Compound	Space group	System	Theory	r2SCAN energy change on adsorption of NH3 without dissociation [eV]
hafnium zinc germanide HfZnGe2	P4/nmm, #129	(112) slab	r2SCAN	-1.32
Ta3GeN(130) slab	Cmcm, #63	-	r2SCAN	-1.11
Ta2CN(001) slab	P4/mmm, #123	-	r2SCAN	-1.07